Calculated properties

Formula & System & Theory & Remark & Intensity-weighted band center in the harmonic approximation [cm-1] \\
\hline
Q³ α-cristobalite SiO$_2$(101) surface (4.9 SiOH nm⁻²) & band of the Si-O stretch of OH bonded to Si (mixed with the bend of OH bonded to Si; antisymmetric Si-O stretch of OH bonded to Si; 5 modes per cell) at the reacting site before the step Si-O-H* + HfCl4 → Si-O-HfCl3* + HCl (earlier: SiCl4 binds at O-H and loses Cl as HCl, then H2O replaces the grafted group's Cl with OH, releasing HCl (three times)), 1.6 nm² cell & rev-vdW-DF2 & such values missed their lab check in r2SCAN+rVV10 & 888 \\